Task: estimate the PBEsol result for the (10-10) surface of barium chromium sulfide BaCrS3 (#194) (22.8 Å film).
Answer: E_vac − EF 4.08 eV

Q: What does r2SCAN give for N replacing O (site 4 of 4) in scandium tantalum niobium oxide Sc2TaNbO8 (#5) (1 in 32)?
A: The net spin magnetisation per cell is 1 Bohr magnetons and the highest spin magnetic moment among all atomic sites is 0.636 Bohr magnetons.

Q: What does HSE06 give for Zn replacing vanadium in magnesium metavanadate (MgV2O6) (#12) (1 in 6)?
A: The calculated energy separation between the highest filled and lowest empty states is 1.358 eV.

Q: What does r²SCAN+D3(BJ) give for a neutral vacant Mo site in NbMoS2Se2 (#187) (24-atom cell, from the pure elements)?
A: The formation energy is 5.50 eV.

Q: What does HSE06 give for Ti replacing Hf in intermetallic HfPt3Pd4 (#12) (1 in 4)?
A: The substitutional energy is 0.98 eV.

Q: What does r²SCAN+D4 give for Cu replacing Zn in magnesium mercury zinc selenide MgHgZn2Se4 (#121) (1 in 8)?
A: The substitutional energy is 1.85 eV.

Q: What does PBEsol give for neutral antisite Si on the Au sublattice in gold copper silicide AuCuSi2 (#10) (32-atom cell)?
A: The displacement d_max of the most displaced host atom is 0.698 angstrom.

Q: What does PBEsol give for the tungsten arsenide WAs (#63)?
A: The volume per atom is 15.6 A^3/atom.

Q: What does LDA give for RhAsS (#31)?
A: The calculated bandgap is 0.00 eV.
In experiments on RhAsS (phase not stated), the band gap is 1.2 eV.

Task: estimate the HSE06 result for the (10-11) surface of intermetallic Rh2NiAl4 (#166) (14.1 Å film) (remark: doubtful: it includes the strain energy of another functional's geometry).
Answer: surface energy per unit area 2.05 J m⁻²

Task: estimate the r2SCAN result for the (100) surface of TiPtNiZn (I-4m2) (7.6 Å film).
Answer: surface energy per unit area 2.16 J m⁻²

Task: estimate the HSE06 result for Zn replacing In in indium aluminum antimonide InAl2Sb3 (#9) (1 in 6).
Answer: calculated maximum bandgap in the neighbourhood of the Fermi energy 1.526 eV and calculated energy separation between the highest filled and lowest empty states 0.000 eV